We ran PBEsol on HfCa6Se8 (#225) and found that its enthalpy of formation is -1.89 eV per atom.
When Cu5Co4 (#139) is calculated with LDA (remark: doubtful: it includes the strain energy of another functional's geometry), the enthalpy of formation is 0.14 eV per atom.
We ran PBEsol on AlAg4Ti (#65) and found that its enthalpy of formation is -0.09 eV per atom.
We ran LDA on SnGeSi (#156) and found that its enthalpy of formation is 0.12 eV per atom.